| formula | system | method | remark | result |
|---|---|---|---|---|
| short-circuited TiN(111)/Al₀.₆₇Sc₀.₃₃N(0001)/TiN(111) capacitor with a wurtzite film and Ti-terminated electrodes | 8 cation planes thick, ordered alloy with zigzag chains of the rarer cation, rock-salt TiN strained to fit the film, abrupt single-domain model, with Ta in place of the metal of the electrode's first plane at its top interface | r2SCAN+rVV10 | not checked against measurements; the electrode is strained by up to 5.6%; an electrode reconstructed | shift in the average of the top and bottom electron barriers on switching the polarization from down to up -0.11 eV; excess energy of the P↑ state over the P↓ state -0.83 J m-2; top-electrode voltage at which both polarization states are equally stable (to first order) 0.36 V |
| shorted metal-ferroelectric-metal structure of Pca2_1 Hf₀.₅Zr₀.₅O₂(001) with Ti-terminated TiN(111) as top and bottom electrodes | 8 cation planes thick, ordered alloy, rock-salt TiN strained to fit the film, abrupt single-domain model, polarization counted from cubic fluorite, with Hf in place of all the outermost cations at its top interface | RPBE on r2SCAN+rVV10 geometries | not checked against measurements | shift in the average of the top and bottom electron barriers on switching the polarization from down to up 0.32 eV; excess energy of the P↑ state over the P↓ state 0.02 J m-2 |